With r²SCAN, we obtain for orthorhombic N6PZr3 [Cmc21, #36] an average interband ε₂ between 800 and 2500 nm of 3.9.
Calculations on monoclinic Mg3Pd7 [C2/m, #12] with r²SCAN yield an average interband ε₂ between 800 and 2500 nm of 34.
Calculations on orthorhombic AgBa2Ni2 [Immm, #71] with r²SCAN yield an average interband ε₂ between 800 and 2500 nm of 25.
With r²SCAN+rVV10, we obtain for Ba2LaIn2Sb4 [C2/m] an average interband ε₂ between 800 and 2500 nm of 8.7.